Within r2SCAN+rVV10, monoclinic Hf0.75Zr0.25O2, space group P21/c, with Ti substituted on 3.12% of the cation sublattice (0 GPa, Hf23Zr8TiO64 quasirandom supercell, single configuration) is found to have an effective coordination number of Ti of 5.9, a mean bond length of Ti of 2.018 Å, an effective coordination number of Hf of 6.7, a mean bond length of Hf of 2.126 Å, an effective coordination number of Zr of 6.7 and a mean bond length of Zr of 2.137 Å.
CaTiO3 in the perovskite structure with 1 In and 1 F substituting for Ti and O, respectively, per 8 f.u. (lowest-energy configuration found, zero stress, space group P1) was studied in r2SCAN+rVV10 (remark: not checked against measurements), where its effective coordination number of Ti equals 5.7, its largest displacement of Ti from its ideal site equals 0.18 Å, its mean bond length of In equals 2.098 Å, its shortest bond of In equals 2.081 Å, its effective coordination number of In equals 5.9 and its largest displacement of In from its ideal site equals 0.06 Å.